Calculated properties

Calculations on Al substituting for V in MgVO3 (Cmcm) (1 in 8) with r2SCAN+rVV10 yield a total spin magnetic moment of the cell of 6 μ_B and a highest spin moment of any atom of 0.758 μ_B. With PET-OMAD-S (machine-learned potential), we obtain for a neutral Te monovacancy (VTe) (site 1 of 5) in Sn<sub>3</sub>Pb<sub>5</sub>Te<sub>8</sub> (Cmmm) (32-atom simulation cell, with respect to the elemental phases) an energy of formation of 1.9 eV.